Computed values

the reaction 8/7 MoSi2(s) + MoBr4(g) → 3/7 Mo5Si3(s) + SiBr4(g) was studied in rev-vdW-DF2 (remark: this method missed its lab check, putting depositions too far uphill), where its ΔE_el for the reaction equals -1.67 eV, its ΔG_rxn (200 °C, each gas at 1 bar) equals -1.53 eV, its ΔG_rxn (300 °C, each gas at 1 bar) equals -1.50 eV and its ΔG_rxn (400 °C, each gas at 1 bar) equals -1.47 eV.
Within r²SCAN+rVV10//rev-vdW-DF2, the reaction NiCp(NO)(g) + 2 SiH4(g) → NiSi2(s) + 2 C2H2(g) + CO(g) + 3 H2(g) + NH3(g) (remark: this method missed its lab check, putting depositions too far uphill) is found to have a ΔE_el for the reaction of 1.07 eV, a ΔG_rxn (200 °C, each gas at 1 bar) of -1.74 eV, a ΔG_rxn (300 °C, each gas at 1 bar) of -2.30 eV and a ΔG_rxn (400 °C, each gas at 1 bar) of -2.86 eV.
Within optB88-vdW//rev-vdW-DF2, the reaction Ir(C2H4)2Cp(g) + 125/12 O2(g) → Ir(s) + 9 CO2(g) + 11/3 H2(g) + 17/6 H2O(g) (remark: this method missed its lab check, putting depositions too far uphill) is found to have a ΔE_el for the reaction of -43.59 eV, a ΔG_rxn (200 °C, each gas at 1 bar) of -46.06 eV, a ΔG_rxn (300 °C, each gas at 1 bar) of -46.50 eV and a ΔG_rxn (400 °C, each gas at 1 bar) of -46.96 eV.
the overall reaction Rh(CH₂CHCH₂)(CO)₂ (g) + 4 O₂ (g) → Rh (s) + 5 CO₂ (g) + 5/2 H₂ (g) was studied in rev-vdW-DF2 (remark: this method missed its lab check, putting depositions too far uphill), where its ΔE_el for the reaction equals -17.16 eV, its ΔG_rxn (200 °C, each gas at 1 bar) equals -18.48 eV, its ΔG_rxn (300 °C, each gas at 1 bar) equals -18.69 eV and its ΔG_rxn (400 °C, each gas at 1 bar) equals -18.91 eV.
the reaction 3 MoO2Br2(g) + 10 SiCl4(g) + 20 H2(g) → Mo3Si(s) + 3 SiBr2(g) + 6 SiO(g) + 40 HCl(g) was studied in optB88-vdW//rev-vdW-DF2 (remark: this method missed its lab check, putting depositions too far uphill), where its ΔE_el for the reaction equals 40.86 eV, its ΔG_rxn (200 °C, each gas at 1 bar) equals 27.82 eV, its ΔG_rxn (300 °C, each gas at 1 bar) equals 25.15 eV and its ΔG_rxn (400 °C, each gas at 1 bar) equals 22.52 eV.
Within r²SCAN+rVV10//rev-vdW-DF2, the reaction RuCl4(g) + 4/3 SiH3CH3(g) → Ru(s) + 4/3 SiCl3CH3(g) + 2 H2(g) (remark: this method missed its lab check, putting depositions too far uphill) is found to have a ΔE_el for the reaction of -5.52 eV, a ΔG_rxn (200 °C, each gas at 1 bar) of -5.86 eV, a ΔG_rxn (300 °C, each gas at 1 bar) of -5.92 eV and a ΔG_rxn (400 °C, each gas at 1 bar) of -5.99 eV.
the reaction 5/2 AlH3(N(CH3)3)(g) + 1/3 [MoF5]3(g) → Mo(s) + 5/2 AlHF2(g) + 5/2 N(CH3)3(g) + 5/2 H2(g) was studied in rev-vdW-DF2 (remark: this method missed its lab check, putting depositions too far uphill), where its ΔE_el for the reaction equals -4.10 eV, its ΔG_rxn (200 °C, each gas at 1 bar) equals -7.47 eV, its ΔG_rxn (300 °C, each gas at 1 bar) equals -8.11 eV and its ΔG_rxn (400 °C, each gas at 1 bar) equals -8.75 eV.
the reaction 1/2 [Cu(Me-amd)]2(g) + [AlI3]2(g) + 5/2 H2(g) → CuAl2(s) + CH3CHNCH3(g) + HCN(g) + 6 HI(g) (Me-amd: N,N'-dimethylacetamidinate) was studied in optB88-vdW//rev-vdW-DF2 (remark: this method missed its lab check, putting depositions too far uphill), where its ΔE_el for the reaction equals 7.83 eV, its ΔG_rxn (200 °C, each gas at 1 bar) equals 4.41 eV, its ΔG_rxn (300 °C, each gas at 1 bar) equals 3.80 eV and its ΔG_rxn (400 °C, each gas at 1 bar) equals 3.19 eV.
Within rev-vdW-DF2, the reaction TiCl₄(gas) + 8 SiH₃Cl(gas) ⟶ TiSi₂(solid) + 6 SiCl₂(gas) + 12 H₂(gas) (remark: this method missed its lab check, putting depositions too far uphill) is found to have a ΔE_el for the reaction of 7.57 eV, a ΔG_rxn (200 °C, each gas at 1 bar) of 1.69 eV, a ΔG_rxn (300 °C, each gas at 1 bar) of 0.61 eV and a ΔG_rxn (400 °C, each gas at 1 bar) of -0.49 eV.
Within rev-vdW-DF2, the reaction W(CH3)6(g) + 2 SiH3CH3(g) → WSi2(s) + C2H6(g) + 6 CH4(g) (remark: this method missed its lab check, putting depositions too far uphill) is found to have a ΔE_el for the reaction of -8.37 eV, a ΔG_rxn (200 °C, each gas at 1 bar) of -10.07 eV, a ΔG_rxn (300 °C, each gas at 1 bar) of -10.50 eV and a ΔG_rxn (400 °C, each gas at 1 bar) of -10.90 eV.
the reaction Ta(N(CH3)2)5(g) + 2 SiH4(g) → TaSi2(s) + 5 CH3NCH2(g) + 13/2 H2(g) was studied in rev-vdW-DF2 (remark: this method missed its lab check, putting depositions too far uphill), where its ΔE_el for the reaction equals 5.23 eV, its ΔG_rxn (200 °C, each gas at 1 bar) equals -1.45 eV, its ΔG_rxn (300 °C, each gas at 1 bar) equals -2.63 eV and its ΔG_rxn (400 °C, each gas at 1 bar) equals -3.83 eV.
Within r²SCAN+rVV10//rev-vdW-DF2, the reaction 1/2 Rh(s) + N2O(g) → 1/2 RhO2(s) + N2(g) (remark: not checked against measurements) is found to have a ΔE_el for the reaction of -1.93 eV, a ΔG_rxn (200 °C, each gas at 1 bar) of -1.86 eV, a ΔG_rxn (300 °C, each gas at 1 bar) of -1.84 eV and a ΔG_rxn (400 °C, each gas at 1 bar) of -1.83 eV.